WAlAs in I4mm by PET-OMat-S (machine-learned potential) -> enthalpy of formation -0.08 eV per atom
purple plague (AuAl2) in Fm-3m, (110) surface, 10.7 Å film by DFT-PBE (remark: doubtful) -> density of states N(E) averaged over approximately EF ± 0.2 eV 0.345 states/eV per atom